Computed values

r²SCAN+rVV10 run on CaZrO3 (space group P4mm) finished: CBM effective mass = 0.68 m0
DFT (PBE) run on thortveitite-type In2Si2O7, +1.5% (100) biaxial strain finished: CBM effective mass = 0.34 m0